Computed values

GaIn3As3Sb with −1% applied strain by DFT (PBEsol) -> formation enthalpy from the binaries 36.0 meV per atom
0.95-µm-thick Ga2AsP layer doped at 1 × 10¹⁵ cm⁻³ by DFT (PBEsol) -> formation enthalpy from the binaries 8.4 meV per atom
GaInAs2 with −0.7% applied strain by DFT (PBEsol) -> formation enthalpy from the binaries 20.0 meV per atom
wz-SiC (thickness t = 10 µm, doping N = 5 × 10¹⁶ cm⁻³) by DFT (PBEsol) -> formation enthalpy from the binaries 0.6 meV per atom
InSb with −0.3% applied strain by DFT (PBEsol) -> formation enthalpy from the binaries 0.0 meV per atom
Ga3InAsSb3 with −2% applied strain by DFT (PBEsol) -> formation enthalpy from the binaries 38.8 meV per atom
20 µm of 3C-BP, doped to 2e15 cm⁻³ by DFT (PBEsol) -> formation enthalpy from the binaries 0.0 meV per atom
2e15 cm-3 doped 2H-GaN of thickness 10 µm by DFT (PBEsol) -> formation enthalpy from the binaries 0.0 meV per atom
0.5-µm-thick AlGaAs2 layer doped at 1 × 10¹⁵ cm⁻³ by DFT (PBEsol) -> formation enthalpy from the binaries 4.4 meV per atom
4e15 cm-3 doped 2H-AlGa3N4 of thickness 20 µm by DFT (PBEsol) -> formation enthalpy from the binaries 4.1 meV per atom
In4AsP2Sb with −2% applied strain by DFT (PBEsol) -> formation enthalpy from the binaries 35.6 meV per atom
In2PSb with −2% applied strain by DFT (PBEsol) -> formation enthalpy from the binaries 49.7 meV per atom
Ga4AsSb3 with −2% applied strain by DFT (PBEsol) -> formation enthalpy from the binaries 22.1 meV per atom
0.6 µm of Al3InP4, doped to 1e15 cm⁻³ by DFT (PBEsol) -> formation enthalpy from the binaries 8.6 meV per atom
10-µm-thick diamond-cubic carbon drift layer doped at 8×10¹⁵ cm⁻³ by DFT (PBEsol) -> formation enthalpy from the binaries 0.0 meV per atom
1.5-µm-thick Ga4AsP3 layer doped at 1 × 10¹⁵ cm⁻³ by DFT (PBEsol) -> formation enthalpy from the binaries 6.5 meV per atom